Computed values

Task: estimate the hybrid DFT (HSE06) result for Au2AgZn (space group P4/mmm) (remark: without LO-TO splitting).
Answer: highest Γ-point phonon frequency 166 1/cm

Q: What does hybrid DFT (HSE06) give for trigonal CuAuTe2 (space group P3m1, No. 156) (remark: without LO-TO splitting)?
A: The highest Γ-point phonon frequency is 175 1/cm.

Task: estimate the DFT-PBEsol result for hexagonal Sc3Ru3Ge2Si (space group P-62m, No. 189) (remark: without LO-TO splitting).
Answer: highest Γ-point phonon frequency 409 1/cm

Q: What does EAM (force field) give for Co4CuAgAl2 (space group Cmmm) (+1.5% biaxial strain in the (001) plane) (remark: without LO-TO splitting)?
A: The highest Γ-point phonon frequency is 323 1/cm.

Q: What does DFT-PBEsol give for trigonal Hf3Ta2NbC6 (space group P-3m1, No. 164) (remark: without LO-TO splitting)?
A: The highest Γ-point phonon frequency is 707 1/cm.

Task: estimate the SevenNet-0 (machine-learned potential) result for CrB-type YGe (space group Cmcm, No. 63) (shear strain of +1.2% between the [010] and [100] directions) (remark: without LO-TO splitting).
Answer: highest Γ-point phonon frequency 155 1/cm

Task: estimate the DFT (r2SCAN) result for perovskite BiInO3 (space group Pna21, No. 33) ((010)-plane biaxial strain: +1.5%) (remark: without LO-TO splitting).
Answer: highest Γ-point phonon frequency 585 1/cm

Task: estimate the HSE06+D3(BJ) result for tetragonal Au2BrI (space group P-421m, No. 113) (uniaxial [110] strain of +1%) (remark: doubtful: it relaxed to a cell whose proportions differ from the given one's by over 8%; without LO-TO splitting).
Answer: highest Γ-point phonon frequency 239 1/cm